Task: estimate the LDA (VWN) result for VCu2Al [Fm-3m, No. 225].
Answer: density of electronic states g(E) within roughly 0.2 eV on either side of the Fermi level 1.010 states/eV per atom, average Fermi velocity 2.098 10⁵ m/s, spin polarization near the Fermi level 61.48 % and maximum local spin moment 1.045 μB

Task: estimate the AM05 result for Mo3Ge4Si2 [C222].
Answer: V/N 14.2 Å³ per atom

Q: What does PBEsol+SOC give for Sc2Pd3Pt [R-3m, No. 166]?
A: The density of electronic states g(E) within roughly 0.2 eV on either side of the Fermi level is 0.734 states/eV per atom.

Task: estimate the PBEsol result for Al2GaSbAs2 [P1, No. 1].
Answer: estimated Vickers hardness (empirical correlation) 5.329 GPa, longitudinal sound velocity v_l (polycrystalline) 5.000 km/s, polycrystalline shear wave velocity 2.821 km/s and Debye temperature derived from elastic moduli 320.9 K

Q: What does sX-LDA give for BiCuSeTe [R-3m]?
A: The theoretical E_g is 0.94 eV.

Task: estimate the HSE06 result for CaRu2BGe2 [P4/mmm].
Answer: theoretical E_g 0.00 eV

Q: What does r²SCAN give for bct Si [I4/mmm] (+1.5% uniaxial strain along [001])?
A: The mean lateral strain ε_lat is -0.308 %.

Task: estimate the HSE06 result for LaIrGe [P4/nmm, No. 129].
Answer: ΔE_f -0.98 eV atom⁻¹

Task: estimate the r²SCAN result for AgGaI4 [I-4, No. 82].
Answer: a 6.497 Å, lattice constant c 11.68 Å, volumetric mass density 4.618 g/cc and average nearest-neighbor distance 2.619 Å

Task: estimate the PET-OMat-S (machine-learned potential) result for GdIr [P63/mmc, No. 194].
Answer: elastic tensor component C44 34.41 GPa, ν (Hill average) 0.366, longitudinal sound velocity v_l (polycrystalline) 3.416 km/s, polycrystalline shear wave velocity 1.572 km/s and Debye temperature derived from elastic moduli 184.4 K

Q: What does r²SCAN give for PtIrCu2 [Fm-3m, No. 225]?
A: The density of electronic states g(E) within roughly 0.2 eV on either side of the Fermi level is 1.654 states/eV per atom and the average Fermi velocity is 2.442 10⁵ m/s.

Task: estimate the PBEsol result for Cs2SrOsO6 [Fm-3m, No. 225] (at the lattice parameters of Rb2SrOsO6) (remark: doubtful).
Answer: static dielectric constant κ 13.7

Task: estimate the PBEsol result for Mn2CoIn [P4mm] (remark: doubtful).
Answer: longitudinal sound velocity v_l (polycrystalline) 5.089 km/s, polycrystalline shear wave velocity 2.826 km/s and Debye temperature derived from elastic moduli 398.0 K

Q: What does PBEsol give for MgZn4S3Se2 [R3m, No. 160] (+3.6% [1-100] uniaxial strain) (remark: without LO-TO splitting)?
A: The highest Γ-point phonon frequency is 374 cm^-1.

Task: estimate the LDA result for L12 CrPd3 (-0.5% [001] uniaxial strain).
Answer: magnetization M 0.00 μB/atom

Task: estimate the r²SCAN result for Al3P2As [C222, No. 21].
Answer: maximum distance from P to its first-shell neighbors 2.386 Å

Task: estimate the PBEsol result for GaAlN2 [P4/mmm, No. 123] (+1.5% [100] uniaxial strain).
Answer: energy relative to the unstrained structure 2.738 meV/atom and stress along the uniaxial loading direction (positive for tension) 6.534 GPa

Task: estimate the PBEsol+D3(BJ) result for Mg2Pb2SSe3 [P3m1, No. 156] (remark: doubtful: it includes the strain energy of another functional's geometry).
Answer: ΔE_f -0.71 eV atom⁻¹

Q: What does AM05 give for MgSiO3 [C2/m]?
A: The m_e* is 0.44 m0.

Q: What does GW (G0W0 from r²SCAN) give for hafnium(IV) sulfide [R-3m, No. 166] (at 1 GPa)?
A: The theoretical E_g is 2.01 eV.
Experimentally, HfS2 (P-3m1) has a band gap of 1.96 eV (n-type).

Q: What does PBEsol+DMFT give for W3Co [Pm-3n, No. 223]?
A: The max. long-lived d moment (PM state) is 0.468 μB, the max. instantaneous d moment is 1.551 μB and the mass enhancement factor is 1.318.

Task: estimate the HSE06 result for Ga3AlP4 [P-4m2] (+1.5% biaxial strain in the (001) plane).
Answer: theoretical smallest direct gap 2.123 eV

Q: What does r²SCAN give for CsNaPdH2 [I4mm, No. 107]?
A: The lowest optical phonon frequency at Γ (imaginary shown as negative) is -25.59 cm^-1.

Q: What does PBEsol give for SrAuSi2P3 [P21/m, No. 11] (remark: doubtful)?
A: The static dielectric constant κ is 19.0.